CdSiTe3 (P-31m) by r²SCAN+D3 => ΔE_f -0.17 eV per atom
tetragonal lithium metagallate (I-42d) by DFT (r2SCAN) => ΔE_f -2.20 eV per atom
chalcopyrite cadmium germanium diphosphide (I-42d) by DFT (r2SCAN) => ΔE_f -0.17 eV per atom [measured: formation enthalpy -97.2 kJ/mol, or -0.252 eV/atom]
tetragonal Mg2TiWN4 (I-4m2) by DFT (r2SCAN) => ΔE_f -1.15 eV per atom
hexagonal Zr2GaC (P63/mmc) by DFT (r2SCAN) => ΔE_f -0.83 eV per atom
hexagonal ordered W0.5Mo0.5S2 (P-6) by r²SCAN+rVV10 => ΔE_f -0.94 eV per atom
chalcopyrite BeSnAs2 by DFT (r2SCAN) => ΔE_f -0.25 eV per atom
orthorhombic InSbTe (Pnma) by rev-vdW-DF2 => ΔE_f -0.17 eV per atom